Calculated properties

## gadolinium scandate (P6_3/mmc, #194)
DFT (r2SCAN) results
mean Gd spin magnetic moment including the spin polarization it induces: 7 μ_B

## NiMn5Br12 (C2/m)
r²SCAN+U+rVV10 results
mean Ni spin magnetic moment including the spin polarization it induces: 2 μ_B

## CuAs2O6 (P4_2/mnm, #136)
r²SCAN+U results
mean Cu spin magnetic moment including the spin polarization it induces: 1 μ_B

## MnCaOS (Cmc2_1, #36)
DFT (r2SCAN) results
mean Mn spin magnetic moment including the spin polarization it induces: 5 μ_B

## VCrGaO6 (P4_2nm, #102)
r²SCAN+U results
mean Cr spin magnetic moment including the spin polarization it induces: 2 μ_B

## TiCrAgS4 (Cm, #8)
DFT (r2SCAN) results
mean Cr spin magnetic moment including the spin polarization it induces: 3 μ_B

## Ir2Ba3O9 (R-3c, #167)
DFT (r2SCAN) results
mean Ir spin magnetic moment including the spin polarization it induces: 2.68 μ_B

## Pa2FeS6 (P2_1/c, #14)
DFT (r2SCAN) results
mean Fe spin magnetic moment including the spin polarization it induces: 4 μ_B

## Ni(C2H8N2)(C2O4) (C2/m, #12)
r²SCAN+rVV10 results
mean Ni spin magnetic moment including the spin polarization it induces: 2 μ_B

## MoVCaO6 (Cc, #9)
r²SCAN+U results
mean V spin magnetic moment including the spin polarization it induces: 1 μ_B

## Mn2TlLiCl6 (C2/c, #15)
r²SCAN+U+rVV10 results
mean Mn spin magnetic moment including the spin polarization it induces: 5 μ_B

## CuNi2Se4 (Fd-3m)
DFT (r2SCAN) results
mean Ni spin magnetic moment including the spin polarization it induces: 0.58 μ_B

## C26H28CoF2N4O10 (P-1)
r²SCAN+rVV10 results
mean Co spin magnetic moment including the spin polarization it induces: 3 μ_B

## YNi4Pd (F-43m)
DFT (r2SCAN) results
mean Ni spin magnetic moment including the spin polarization it induces: 0.48 μ_B

## Ca2Cu(PO4)2 (P-1)
r²SCAN+U results
mean Cu spin magnetic moment including the spin polarization it induces: 1 μ_B

## MoLiCsF6 (C2, #5)
r²SCAN+U results
mean Mo spin magnetic moment including the spin polarization it induces: 2 μ_B